Calculated properties

Calculations on a (010)-oriented Na2HOBr surface in P21/m, no. 11 (3.7 Å thick layer) with HLE16 yield an electron affinity of 2.05 eV.

With HSE03, we obtain for a (100)-oriented SnPb4Te5 surface in Immm, no. 71 (4.5 Å thick layer) an electron affinity of 3.45 eV.

With GGA-PBEsol, we obtain for a (110)-oriented Sn4CdSe5 surface in I4/mmm, no. 139 (11.8 Å thick layer) an electron affinity of 4.02 eV.

Calculations on the (10-11) surface of Li6UO6 in R-3m (15.5 Å film) with rVV10+SOC yield an electron affinity of 2.66 eV.

Calculations on a (010) film of CdGeN2 (approximately 14 Å thick, indexed in the unit cell of the ordered structure) with HSE yield an electron affinity of 4.29 eV.

Calculations on a (10-10) film of CrLiRb2I6 (approximately 14 Å thick, indexed in the unit cell of the ordered structure) with SOGGA yield an electron affinity of 3.92 eV.

With HSE, we obtain for the (11-20) surface of CaPdSeO6 in P312 (5.0 Å film) an electron affinity of 5.43 eV.

With GGA-PBEsol, we obtain for the (110) surface of SrCO3 in Ama2 (5.4 Å film) an electron affinity of 2.05 eV.